First-principles data

With HSE06 hybrid DFT, we obtain for CaGa₂Al₂ in P4/nmm, No. 129 a calculated electronic band gap of 0.0 eV.
Calculations on the (110) surface plane of SrLaAuGe in F4̄3m, No. 216 (7.9 Å film) with HISS+SOC yield a density of states N(E) averaged over approximately EF ± 0.2 eV of 0.173 states/eV per atom.
Calculations on Ir on the Pt site (IrPt) (site 3 of 4) in Mg₂RuPt₉ in P4/mmm, No. 123 (1 in 18) with DFT (PBEsol) yield a ΔE_sub of 0.8 eV.
Calculations on the (010) surface plane of ScZrGe₄ in Amm2, No. 38 (3.8 Å film) with DFT (PBEsol) yield a density of states N(E) averaged over approximately EF ± 0.2 eV of 0.400 states/eV per atom.
With HSE06 hybrid DFT, we obtain for the (010) surface plane of La₃FeAu in C2/m, No. 12 (7.7 Å film) a total magnetic moment per atom of 0.1 μ_B/atom.
Calculations on Nb on the Sc site (Nb_Sc) in zircon-type ScVO₄ in I4₁/amd, No. 141 (1 in 6) with r2SCAN meta-GGA yield a ΔE_sub of 3.9 eV.
Calculations on the (100) surface plane of ordered Si₀.₅Sn₀.₅ in Pnnm, No. 58 (12.0 Å film, hydrogen-capped) with LAK yield an ionization potential of 5.0 eV.
With PBEsol+DMFT, we obtain for Re substituting for Rh in B2 RhAl in Pm-3m (1 in 16) a largest persistent d-electron local moment in the paramagnet of 0.016 μ_B and a largest instantaneous d-electron local moment of 1.123 μ_B.
Calculations on the (001) surface of Hf3TiIn in Cmcm (4.4 Å film) with GAM yield a density of states N(E) averaged over approximately EF ± 0.2 eV of 1.186 states/eV per atom.
Calculations on Hf₅TiN₆ in P6̄m2, No. 187 with r2SCAN meta-GGA yield a density of states N(E) averaged over approximately EF ± 0.4 eV of 0.242 states/eV per atom.
Calculations on the neutral Ta vacancy (VTa) (site 1 of 3) in Ta₅Mo in P4/mmm, No. 123 (24-atom cell, Mo-rich) with HSE06 hybrid DFT (remark: doubtful: it includes the strain energy of another functional's geometry) yield a formation enthalpy of 3.3 eV.
With SOGGA11-X, we obtain for a neutral Ag-on-Y antisite defect (AgY) in Ca₃Y₃AgS₈ in R3̄m, No. 166 (30-atom cell) (remark: doubtful) a calculated max. energy gap near EF of 1.930 eV.